DFT results

* CoFeB2 in Pmc2_1: DFT-PBEsol energy of formation -0.4 eV/atom
* Ta2WMo3C3N3 in P31m: DFT-PBEsol energy of formation -0.5 eV/atom
* HfNbCN in R3m: DFT-PBE energy of formation -1.1 eV/atom
* GaInSeTe in R3m: PBEsol+D3(BJ) (remark: doubtful: it includes the strain energy of another functional's geometry) energy of formation -0.3 eV/atom
* NbTaLi2O6 in C2: DFT-PBE energy of formation -2.6 eV/atom
* NiPdGe2 in Pmn21: PET-OMat-S (machine-learned potential) energy of formation -0.3 eV/atom
* HfRb2I3Cl3 in Fmm2: r2SCAN+D3(BJ)-ATM (remark: doubtful: it includes the strain energy of another functional's geometry) energy of formation -2.0 eV/atom
* MoSeS in C2/m, 2D sheet, 1 ML: PET-OMat-S+D3(BJ) (machine-learned potential) energy of formation -0.8 eV/atom
* ordered Sn0.25Ge0.625Si0.125 in P3m1: DFT (LDA) (remark: doubtful: it includes the strain energy of another functional's geometry) energy of formation 0.1 eV/atom
* TiO2 in P3_121: DFT-PBE energy of formation -3.0 eV/atom; vs experimental value: TiO2 (TiO2 type): formation enthalpy -945 kJ/mol
* GaAlNaKTe4 in I222: DFT (r2SCAN) energy of formation -0.8 eV/atom
* AgMg2GaS4 in Pmn21: WC (remark: doubtful: it includes the strain energy of another functional's geometry) energy of formation -1.0 eV/atom
* PbSi2Ge3 in I-4m2: DFT-PBE energy of formation 0.2 eV/atom
* alpha-WSi2: optB88-vdW (remark: doubtful: it includes the strain energy of another functional's geometry) energy of formation -0.2 eV/atom; vs experimental value: formation enthalpy -91.8 kJ/mol
* spinel Hf3N4: PET-OMat-S (machine-learned potential) energy of formation -1.7 eV/atom
* InCo2Sb in C2/m: MACE-MPA-0 (machine-learned potential) energy of formation 0.0 eV/atom